| formula | symmetry | system | theory | remark | ε(0/-1) − E<sub>VBM</sub> at -2% (001) biaxial strain, lowest-energy orientation [eV] |
|---|---|---|---|---|---|
| diamond cubic Si | Fd-3m | Pt on Si's site next to Sn on Si's site, in its lowest form at each charge | HSE06 | the spin is unsure; a charge isn't stable at this strain | 1.006 |